Computed values

amorphous SiO2 with 4.1 OH per nm², carrying the product of O-H* + Mo(C6H6)2 → O-Mo(C6H6)(C6H6·H)*, reaction Mo(C6H6)(C6H6·H)* + H2 → MoH(C6H6)(C6H6·H)* + H* (with that H on an atom that held the fragment, and then MoC12H14 leaves to the gas), surface cell area 1.45 nm², p = 10 Pa
functional: transition-state theory on r2SCAN+rVV10
remark: not checked against measurements; one patch of a glass that a learned potential made; the precursor's own reaction is doubtful; the slab has a lower form; with estimated vibrations
Arrhenius activation energy of desorption of the gaseous product (250 °C): 1.28 eV
log10 of the prefactor of desorption of the gaseous product in s⁻¹ (250 °C): 19.3
log10 of the rate constant of desorption of the gaseous product in s⁻¹ (250 °C): 6.9

dissociation of adsorbed CH3NCH into adsorbed CH3NC and an adsorbed H atom on Si-terminated MnP-type RhSi(011) (axes b < a < c)
functional: r2SCAN+rVV10//rev-vdW-DF2
remark: the same calculation in rev-vdW-DF2 missed its lab check
activation barrier from the adsorbed reactant: 1.32 eV

layered hexagonal (held flat) AlN with Ca on 12.5% of the cation sites and Ti on 12.5% of the cation sites, stress-free, one quasi-random Al36Ca6Ti6N48 cell
functional: r2SCAN+rVV10
volume per cation site: 21.33 Å³
c/a ratio: 1.259

(2×1) reconstruction of clean Si(001), gain peak (mostly the Si-H stretch of SiH bonded to two Cl and Ge) in the infrared difference spectrum (after less before, reacting groups only, field normal to the surface, 20 cm-1 line width) of the step SiH2Cl2(g) → SiHCl2* + H* (at neighbouring atoms of two dimers in one row (bare Ge and bare Ge)), cell area 2.4 nm²
functional: r2SCAN+rVV10
remark: the product may have lower forms
harmonic wavenumber: 2230 cm-1

gas-phase dissociation MoO2Cl(OiPr) → MoO2(OiPr) + Cl
functional: r2SCAN-D4//ωB97X-D3(BJ)
remark: not checked against measurements
bond dissociation energy at 0 K: 4.47 eV

elementary step CNH2* → NH2* + C* on Al-terminated θ-phase CuAl2(001)
functional: harmonic transition-state theory on r2SCAN+rVV10//rev-vdW-DF2
remark: the same calculation in rev-vdW-DF2 missed its lab check on barriers
log10 of the forward rate constant in s⁻¹ (200 °C): 4.9
log10 of the forward rate constant in s⁻¹ (300 °C): 6.4
log10 of the forward rate constant in s⁻¹ (400 °C): 7.5
log10 of the backward rate constant in s⁻¹ (300 °C, per site at unit coverages): -4.3

the reaction Mo(PhEt)2* + O* → Mo(PhEt)* + cyclo[C(CH2CH3)(O)CHCHCHCHCH]* on Mo(110), PhEt: ethylbenzene
functional: r2SCAN+rVV10//rev-vdW-DF2
remark: this method puts whole depositions too far uphill
reaction energy (each species adsorbed separately): -1.68 eV

TiCl4 on Ir(111) precovered with 0.25 ML O in fcc sites, (2×2) cell, 0.98 intact molecules per nm²
functional: vdW-DF2
remark: not checked against measurements
adsorption energy (negative if bound): -1.01 eV

In-Ga-O in the amorphous phase (In:Ga at. ratio 3:1), O atom (bonded to 3 In and 1 Ga at 1.91 to 2.28 Å), defect-free quenched configuration #2
functional: r2SCAN
remark: such values missed their lab check; a learned potential made the glass
quadrupole coupling C_Q of ¹⁷O: 2.87 MHz
field-gradient asymmetry η: 0.41

interstitial Cs in amorphous SiO2, E_F = (E_VBM + E_CBM)/2
functional: PBEsol on r2SCAN geometries
remark: not checked against measurements; a learned potential made the glass
most stable charge state: 1 e

gas-phase dissociative electron attachment e⁻ + ZnCl(OPh) → Zn(OPh) + Cl⁻
functional: ωB97M-V//ωB97X-D3(BJ)
remark: not checked against measurements
thermochemical threshold energy at 0 K: 0.88 eV

SiHMe3 adsorbed on Ru(0001), with a full layer of H in fcc hollows, 0.99 intact molecules per nm²
functional: r2SCAN+rVV10
remark: not checked against measurements
adsorption energy (negative if bound): -0.38 eV

the aqueous cleavage of the Si-N bond of Si(NH2)3-NHSi(OH)3 (a cluster model of silicon nitride) by water (helped by H3PO4), 3 further explicit waters, etchant at 1 mol/L, associative path
functional: r2SCAN-D4/SMD//B3LYP-D4
remark: this method missed its lab check; probably overstates the barrier, as another protonated group would leave first; another path, with a much lower barrier, may be taken instead; ωB97M-V's Si-N barriers are far below those from measured etch rates
Gibbs energy barrier at 25 °C (largest rise from the reactants or any minimum reached first, even off the path): 88.8 kJ/mol
log10 of the Eyring rate per bond in s⁻¹ (25 °C, 1 mol/L of etchant): -2.8

beta-Si3N4, B_Si, spin magnetic moments of 1 and 0 μB in charge states 0 and -1, respectively
functional: HSE06
mass-weighted displacement ΔQ between the charge states (0/-1): 1.19 amu^½ Å
largest displacement of an atom between the charge states (0/-1): 0.13 Å

bare anatase TiO2(101), ordered monolayer of the thiol C4H10S (R-SH → RS* + H*, R = butyl, H* on a surface anion), 3.45 molecules per nm², 2 per cell
functional: r2SCAN+rVV10 on rev-vdW-DF2 geometries
remark: not checked against measurements; protons moved, so the layer isn't quite the equation's product
reaction energy per molecule (from the uncoated surface and the gas, negative if favourable): -1.13 eV

wurtzite GaN (P63mc), Na on Ga's site, charge 0, spin 1, about Cs symmetry, nucleus: Ga with 4 N at 1.89 to 1.98 Å, 4.8 Å from the atom with the most spin, mean of 3 alike
functional: PBEsol on HSE06 geometries
quadrupole coupling eQVzz/h of ⁶⁹Ga: -17.1 MHz
net spin on the atom (in its Voronoi cell): 0.002 electrons